DFT results

Q: What does r²SCAN+rVV10 with HSE06 band edges give for ZnO(10-10) (P63mc)/SnO2(110) (P42/mnm)?
A: The valence offset (film less substrate) is 0.75 eV and the conduction offset (film less substrate) is 0.42 eV.
When the interface of ZnO with SnO2 is measured, the valence band offset is 0 eV (in size).

Task: estimate the r²SCAN+rVV10 with HSE06 band edges result for LaTaO4(100) (P21/c)/BiFeO3(11-20) (R3c).
Answer: valence offset (film less substrate) -1.43 eV and conduction offset (film less substrate) 0.18 eV

Q: What does r²SCAN+rVV10 with HSE06 band edges give for R3m MoS2(0001) on Cmce BaSiN2(010)?
A: The valence offset (film less substrate) is -0.56 eV and the conduction offset (film less substrate) is -3.29 eV.

Task: estimate the r²SCAN+rVV10 with HSE06 band edges result for LiI(111) (Fm-3m)/Ag5SbS4(110) (Cmc21).
Answer: valence offset (film less substrate) -0.79 eV and conduction offset (film less substrate) 2.69 eV

Q: What does r²SCAN+rVV10 with dielectric-dependent hybrid r²SCAN band edges give for CdSe(110) (F-43m)/AgAlTe2(110) (I-42d), coincidence cell 3 (remark: this method missed its lab check)?
A: The valence offset (film less substrate) is -0.81 eV and the conduction offset (film less substrate) is -1.34 eV.

Q: What does r²SCAN+rVV10 with HSE06 band edges give for Bi2GeO5(100) (Cmc21)/BaSrTi2O6(110) (I4mm) [perovskite (100)]?
A: The valence offset (film less substrate) is -0.44 eV.

Q: What does r²SCAN+rVV10 with HSE06 band edges give for Si(100) (Fd-3m)/WO3(001) (P4/nmm)?
A: The valence offset (film less substrate) is 2.28 eV and the conduction offset (film less substrate) is 1.73 eV.

Task: estimate the r²SCAN+rVV10 with HSE06 band edges result for Pnma LaInO3(100) on Cmc21 HfGeTe4(010).
Answer: valence offset (film less substrate) -2.28 eV and conduction offset (film less substrate) 1.42 eV

Task: estimate the r²SCAN+rVV10 with HSE06 band edges result for Ba2MgWO6(111) (Fm-3m)/SnSe2(0001) (P-3m1).
Answer: valence offset (film less substrate) 0.25 eV and conduction offset (film less substrate) 3.27 eV

Task: estimate the HSE06 result for I-42d CuGaSe2(103) on I-42d CuInS2(103), fit 3 (remark: not checked against measurements).
Answer: valence offset (film less substrate) 0.21 eV and conduction offset (film less substrate) 0.39 eV

Q: What does r²SCAN+rVV10 with HSE06 band edges give for MoS2(0001) (P63/mmc)/GeTe(111) (Fm-3m)?
A: The valence offset (film less substrate) is -1.15 eV and the conduction offset (film less substrate) is 0.02 eV.

Task: estimate the HSE06 result for Fd-3m Si(110) on I-42d ZnGeAs2(110) (remark: not checked against measurements).
Answer: valence offset (film less substrate) -0.29 eV and conduction offset (film less substrate) -0.21 eV

Q: What does r²SCAN+rVV10 with HSE06 band edges give for Pmmn CrSBr(001) on Pbcm PbO(100)?
A: The valence offset (film less substrate) is -0.85 eV and the conduction offset (film less substrate) is -2.02 eV.

Task: estimate the r²SCAN+rVV10 with HSE06 band edges result for CdZnTe2(001) (P-4m2) [zincblende (100)]/ThOSe(001) (P4/nmm).
Answer: valence offset (film less substrate) 1.39 eV and conduction offset (film less substrate) 1.61 eV

Task: estimate the r²SCAN+rVV10 with HSE06 band edges result for La2Zr2O7(110) (Fd-3m)/BaMg2P2(0001) (P-3m1).
Answer: valence offset (film less substrate) -3.06 eV and conduction offset (film less substrate) 0.73 eV

Task: estimate the r²SCAN+rVV10 with HSE06 band edges result for PbTiO3(100) (P4mm)/ThO2(111) (Fm-3m).
Answer: valence offset (film less substrate) 1.20 eV and conduction offset (film less substrate) -1.97 eV

Task: estimate the r²SCAN+rVV10 with HSE06 band edges result for CaSnO3(01-12) (R-3)/GaP(110) (F-43m).
Answer: valence offset (film less substrate) -2.95 eV and conduction offset (film less substrate) -0.36 eV

Task: estimate the r²SCAN+rVV10 with dielectric-dependent hybrid r²SCAN band edges result for AlGaAs2(100) (P-4m2) [zincblende (110)]/AlInP2(112) (P-4m2) [zincblende (110)], coincidence cell 3 (remark: not checked against measurements).
Answer: valence offset (film less substrate) 0.43 eV and conduction offset (film less substrate) -0.08 eV

Q: What does r²SCAN+rVV10 with HSE06 band edges give for BaSiO3(001) (P212121)/GeS(100) (Pnma)?
A: The valence offset (film less substrate) is -2.56 eV and the conduction offset (film less substrate) is 2.21 eV.

Q: What does r²SCAN+rVV10 give for GaAs(110) (F-43m)/CdS(110) (F-43m)?
A: The valence offset (film less substrate) is 1.20 eV.

Q: What does r²SCAN+rVV10 with HSE06 band edges give for Pnma SrGd2O4(001) on R3m InSe(0001) (remark: 4f levels left out)?
A: The valence offset (film less substrate) is -0.70 eV and the conduction offset (film less substrate) is 3.27 eV.

Q: What does r²SCAN+rVV10 with HSE06 band edges give for F-43m CdS(100) on F-43m CuBr(100), fit 2 (remark: not checked against measurements)?
A: The valence offset (film less substrate) is -1.30 eV and the conduction offset (film less substrate) is -1.38 eV.

Task: estimate the r²SCAN+rVV10 with HSE06 band edges result for Pa-3 SrN2O6(100) on Pnma GeS(001).
Answer: valence offset (film less substrate) -4.12 eV and conduction offset (film less substrate) -0.02 eV

Task: estimate the r²SCAN+rVV10 with HSE06 band edges result for SnO2(110) (P42/mnm)/Li2CN2(100) (I4/mmm).
Answer: valence offset (film less substrate) -1.99 eV and conduction offset (film less substrate) -4.06 eV

Q: What does r²SCAN+rVV10 with HSE06 band edges give for BaTiO3(010) (Amm2)/LuN(100) (Fm-3m)?
A: The valence offset (film less substrate) is -3.30 eV and the conduction offset (film less substrate) is -0.85 eV.

Q: What does r²SCAN+rVV10 with HSE06 band edges give for F-43m InP(111)B on R3m MoS2(0001)?
A: The valence offset (film less substrate) is 0.82 eV and the conduction offset (film less substrate) is 0.79 eV.

Q: What does HSE06 give for AlAs(110) (F-43m)/CuInSe2(110) (I-42d)?
A: The valence offset (film less substrate) is -0.26 eV.

Task: estimate the r²SCAN+rVV10 with HSE06 band edges result for P-4m2 AlInAs2(001) [zincblende (100)] on F-43m CdSe(100), fit 4 (remark: not checked against measurements).
Answer: valence offset (film less substrate) 0.40 eV and conduction offset (film less substrate) 0.40 eV

Task: estimate the r²SCAN+rVV10 with HSE06 band edges result for V2O5(001) (P21/m)/InSe(0001) (P63/mmc).
Answer: valence offset (film less substrate) -2.46 eV and conduction offset (film less substrate) -0.75 eV

Q: What does r²SCAN+rVV10 with dielectric-dependent hybrid r²SCAN band edges give for ZnSiAs2(110) (I-42d)/CuBr(110) (F-43m) (remark: this method missed its lab check)?
A: The valence offset (film less substrate) is 0.72 eV and the conduction offset (film less substrate) is -0.18 eV.

Task: estimate the r²SCAN+rVV10 result for AlAs(110) (F-43m)/SiGe(110) (F-43m), coincidence cell 2 (remark: this method missed its lab check).
Answer: valence offset (film less substrate) -0.85 eV and conduction offset (film less substrate) 0.14 eV

Task: estimate the r²SCAN+rVV10 with HSE06 band edges result for C2/m CuNbO3(110) on F-43m ErAuSn(100) (remark: 4f levels left out).
Answer: valence offset (film less substrate) -2.04 eV and conduction offset (film less substrate) 0.17 eV